DFT results

r2SCAN+rVV10 predicts that H2 adsorbed on bare Si(100), with buckled dimers (p(2×2)) (coverage 0.85 per nm², intact) (remark: this method missed its lab check) has an adsorption energy, defined as E(adsorbate/surface) − E(surface) − E(free adsorbate) of -0.06 eV.

rev-vdW-DF2//r2SCAN+rVV10 gives NF3 adsorbed on bare α-Al2O3(0001) (coverage 0.73 per nm², intact) (remark: not checked against measurements; at best metastable, as a reacted form is lower in r2SCAN+rVV10) an adsorption energy, defined as E(adsorbate/surface) − E(surface) − E(free adsorbate) of -0.46 eV.

vdW-DF2 gives C2H4(ads) on clean W(110) (molecularly adsorbed at 0.88 per nm²) (remark: the same calculation in r2SCAN+rVV10 missed its lab check) an adsorption energy, defined as E(adsorbate/surface) − E(surface) − E(free adsorbate) of -0.70 eV.

RPBE-D3//r2SCAN+rVV10 gives SiH3(NMe2) adsorbed on amorphous SiO2 with 4.1 Si-CH3 per nm² (molecularly adsorbed at 0.69 per nm²) (remark: not checked against measurements; one small patch, and a learned potential made the glass) an adsorption energy, defined as E(adsorbate/surface) − E(surface) − E(free adsorbate) of -0.53 eV.

RPBE//rev-vdW-DF2 predicts that Ru(C6H6)(chd) adsorbed on Ru(10-11) (chd: 1,3-cyclohexadiene) (remark: the same calculation in rev-vdW-DF2 missed its lab check) has an energy of adsorption (negative = exothermic) of -0.14 eV and a formation energy E_f with respect to solid ruthenium and gaseous CH4 and H2 of 15.19 eV.

RPBE-D3//r2SCAN+rVV10 predicts that Ti(OiPr)4 adsorbed on fluorinated monoclinic HfO2(-111), with 18.3 F per nm² (coverage 0.57 per nm², intact) (remark: not checked against measurements; the surface is metastable, as it has a lower form; a bond of the surface opens) has an adsorption energy, defined as E(adsorbate/surface) − E(surface) − E(free adsorbate) of -1.73 eV.

optB88-vdW//rev-vdW-DF2 predicts that cyclo[C(CH2CH3)CH2CH2CH2CH2CH] adsorbed on Mo(321) (remark: the same calculation in rev-vdW-DF2 missed its lab check) has an energy of adsorption (negative = exothermic) of -1.91 eV and an energy of formation from CH4(g) and H2(g) of 4.42 eV.